Q: What does HISS+SOC give for an Al<sub>5</sub>Ga(11-20) slab (P-6m2, No. 187) (7.1 Å film)?
A: The work function is 4.17 eV.

Task: estimate the PBEsol result for the (001) surface of Ti6MoCo5 (Immm) (6.3 Å film).
Answer: work function 4.32 eV

Task: estimate the LDA result for a Cu<sub>2</sub>GaY<sub>2</sub>(010) slab (C2/c, No. 15) (5.4 Å film).
Answer: work function 2.80 eV

Q: What does r²SCAN+D3(BJ) give for a PtSiZr(10-10) slab (P-62m, No. 189) (3.8 Å film) (remark: doubtful)?
A: The work function is 4.74 eV.

Q: What does HSE06 give for an AuCa<sub>2</sub>Pt(110) slab (P4/mmm, No. 123) (12.4 Å film) (remark: doubtful)?
A: The work function is 2.89 eV.

Q: What does r²SCAN give for the (11-20) surface of Ti2CSb (P63/mmc) (8.0 Å film)?
A: The work function is 4.20 eV.

Q: What does HSE06+D3(BJ) give for an isolated sheet of In<sub>3</sub>Se<sub>4</sub> (R-3m, No. 166) (1 layer) (remark: doubtful)?
A: The work function is 5.05 eV.

Task: estimate the PBEsol result for a CoFe<sub>6</sub>Pd<sub>5</sub>(001) slab (Immm, No. 71) (11.2 Å film).
Answer: work function 4.70 eV

Q: What does PBEsol give for an IrSnTe<sub>4</sub>(010) slab (C2/m, No. 12) (8.2 Å film)?
A: The work function is 4.73 eV.

Task: estimate the BEEF-vdW result for the (110) surface of Sc3CoZn2 (P4/mmm) (9.0 Å film).
Answer: work function 3.81 eV

Task: estimate the PBEsol result for the (0001) surface of ScFe6Ge4 (R-3m) (13.1 Å film) (remark: not the ground state).
Answer: work function 4.91 eV

Task: estimate the r²SCAN result for a La<sub>2</sub>RuZn<sub>4</sub>(100) slab (P4/nmm, No. 129) (10.6 Å film).
Answer: work function 3.76 eV

Task: estimate the HSE06 result for an IrNiY<sub>2</sub>(100) slab (P2<sub>1</sub>/m, No. 11) (15.6 Å film).
Answer: work function 2.79 eV

Task: estimate the r²SCAN result for a Mo<sub>2</sub>RuTi<sub>2</sub>(110) slab (I4/mmm, No. 139) (4.4 Å film).
Answer: work function 4.41 eV

Q: What does r²SCAN+SOC give for a PSb<sub>2</sub>Y<sub>3</sub>(001) slab (I4/mmm, No. 139) (8.9 Å film)?
A: The work function is 4.20 eV.

Task: estimate the r²SCAN result for a (100)-oriented film of AgCa<sub>2</sub>In (about 10 Å thick ({110} on the underlying cubic axes), with Sr for the outermost Ca).
Answer: work function 2.87 eV

Q: What does HSE06 give for an Al<sub>5</sub>NiPt<sub>2</sub>Ru<sub>2</sub>(110) slab (P4/mmm, No. 123) (6.4 Å film)?
A: The work function is 4.86 eV.

Q: What does PBEsol give for the (100) surface of Cu2GeSSe2 (Imm2) (11.7 Å film)?
A: The work function is 5.18 eV.

Task: estimate the rev-vdW-DF2 result for a (11-20) film of Y3C2 (about 7 Å thick, with Sc for the outermost Y).
Answer: work function 2.84 eV

Q: What does PBEsol give for a NSc<sub>2</sub>Sn(11-20) slab (P6<sub>3</sub>/mmc, No. 194) (6.5 Å film)?
A: The work function is 3.12 eV.

Task: estimate the PBEsol result for an AgMo<sub>3</sub>(010) slab (Cmmm, No. 65) (6.5 Å film).
Answer: work function 4.68 eV

Q: What does MS-PBEl give for a (10-10)-oriented film of Be<sub>2</sub>Re (about 11 Å thick, with Zn for the outermost Be)?
A: The work function is 4.47 eV.

Task: estimate the r²SCAN result for a Fe<sub>10</sub>Si(100) slab (C2/m, No. 12) (5.0 Å film).
Answer: work function 4.01 eV

Task: estimate the r²SCAN result for a (110)-oriented film of MoO<sub>2</sub> (about 10 Å thick, with Se for the outermost O).
Answer: work function 4.94 eV